First-principles data

Q: What does HSE give for a regular O atom (as a self-trapping site) near the interface of amorphous HfO2 on amorphous SiO2 (interface 1, depth 1.1 Å into a-HfO2, 2 hafnium neighbors) (remark: one site in one model; shallow levels aren't counted)?
A: The lowest-formation-energy charge state with the Fermi level at the valence band edge of amorphous HfO2 is 2 e and the q(EF = E_CBM), a-HfO2 is 0.00 e.

Q: What does r²SCAN give for near-interfacial V_O defect containing 2 added H atoms, a-HfO2 on a-Al2O3 (0.1 Å from interface 1 on the amorphous Al2O3 side) (remark: one site in one model; shallow levels aren't counted; the passivant doesn't stay bonded at the defect; the defect moves or rebonds away from this site; a nearby site is lower; a lower state of another sort isn't counted; its depth differs with its charge)?
A: The lowest-formation-energy charge state with the Fermi level at the valence band edge of amorphous HfO2 is 4 e and the q(EF = E_CBM), a-HfO2 is 0.00 e.